Computed values

transition-state theory on r2SCAN+rVV10 run on α-cristobalite SiO₂ cut along the (101) plane and hydroxylated to 4.9 Q³ Si–OH groups per nm², etch step (*O)3TiF + HCl(g) → (*O)2TiClF···*OH (HCl adding across the Ti-O back bond; Ti in place of the reacting Si atom), 1.63 nm² cell (remark: this method missed its lab check on barriers) finished: log base 10 of the number of barrier crossings per second per open site from the gas at 25 °C and 1 Torr = 2.1, log base 10 of the number of barrier crossings per second per open site from the gas at 250 °C and 1 Torr = 2.3, log base 10 of the number of barrier crossings per second per open site from the gas at 600 °C and 1 Torr = 2.5, log10 of the forward rate constant (s⁻¹) at 25 °C, starting from the adsorbed reactant = 4.1, log10 of the forward rate constant (s⁻¹) at 250 °C, starting from the adsorbed reactant = 7.6, log10 of the forward rate constant (s⁻¹) at 600 °C, starting from the adsorbed reactant = 9.5
transition-state theory on ωB97M-V//r2SCAN+rVV10 with a CCSD(T) cluster correction run on H-covered Si(110), reaction GaCl3(g) + H* → GaCl2* + HCl(g) (exchange with a surface group; the two bonds swap partners) at a surface Si atom, 1.25 nm² cell (remark: not checked against measurements; a higher saddle may lie on the way; other bonds change too) finished: decadic logarithm of the rate per available site in 1/s, from the gas phase over the barrier, at 1 Torr and 400 °C = -7.0, decadic logarithm of the rate per available site in 1/s, from the gas phase over the barrier, at 1 Torr and 600 °C = -4.9, decadic logarithm of the rate per available site in 1/s, from the gas phase over the barrier, at 1 Torr and 800 °C = -3.5, decadic logarithm of the rate per available site in 1/s, from the gas phase over the barrier, at 1 Torr and 1000 °C = -2.5, base-10 logarithm of the rate constant (s⁻¹) at 400 °C, with the adsorbed state as the initial state = 0.3, base-10 logarithm of the rate constant (s⁻¹) at 600 °C, with the adsorbed state as the initial state = 3.2